Fe2Co3Ge (P-3m1, #164), Ni dopant on a Fe site (site 2 of 3), 1-in-12 replacement | PBEsol+DMFT | largest long-lived d-shell local moment in the paramagnetic state: 2.479 μ_B | maximum instantaneous local moment of a d shell: 2.712 μ_B
marcasite-type NiSe2(100) surface (Pnnm, #58), thickness t = 4.8 Å | MACE-MPA-0 (machine-learned potential) | surface energy σ: 0.69 J/m^2
Al7P3As4 (P1, #1), neutral H interstitial, 28-atom cell, μi = μi(pure element) | r²SCAN | energy of formation: 2.02 eV
CsZnAs (C2/m), (010) surface, 8.3 Å film | HSE | surface energy σ: 0.39 J/m^2
Ir3Cu4Al3 (P2/m), (100) surface, 22.5 Å film | HSE (remark: doubtful: it includes the strain energy of another functional's geometry) | surface energy σ: 1.89 J/m^2
Pt4PdCu4(110) surface (I4/mmm, #139), thickness t = 11.3 Å | r²SCAN+SOC | electronic DOS in a window of about ±0.2 eV centered on the Fermi energy: 0.745 states/eV per atom
Sc2SnAs (R-3m), neutral Sc-on-Sn antisite, 28-atom cell | BEEF-vdW | electronic DOS in a window of about ±0.4 eV centered on the Fermi energy: 0.631 states/eV per atom
La9Ga4(101) surface (I4/m, #87), thickness t = 14.0 Å | BEEF-vdW | work function Φ: 2.95 eV
Fe2Rh6B (Fm-3m, #225), Ga dopant on a B site, 1-in-4 replacement | GGA-PBEsol | unit-cell edge length a: 7.826 Å | mean distance between the dopant and its 6 nearest neighbours: 2.226 Å | ΔV/V (per-atom volumes): 3.755 %
ordered PtS0.75Se1.25, neutral S monovacancy (site 2 of 3) in a sheet, 36-atom cell, μi = μi(pure element) | r²SCAN+SOC (remark: doubtful: it includes the strain energy of another functional's geometry) | energy of formation: 2.21 eV
Pd8In (I4/mmm, #139) | r²SCAN | B0: 175 GPa
MgSc4PtCu2 (R-3m, #166), neutral Cu monovacancy, calculated in a cell of 32 atoms | rev-vdW-DF2 | electronic DOS in a window of about ±0.4 eV centered on the Fermi energy: 0.875 states/eV per atom
ZnTiO3(100) surface (P-1, #2), thickness t = 9.9 Å | r²SCAN+D3(BJ) | surface energy σ: 0.68 J/m^2
TaS2 (R-3m, #166), vanadium dopant on a Ta site, 1-in-8 replacement | r²SCAN-L (remark: doubtful) | net spin magnetic moment per cell: 2.682 μ_B
In7SnAs5Sb (P1), far pair | HSE | calculated energy gap between occupied and unoccupied states: 0.000 eV
In7GaSe6S2 (P1) | HSE06+D3(BJ) | calculated max. energy gap near EF: 1.295 eV | calculated energy gap between occupied and unoccupied states: 1.295 eV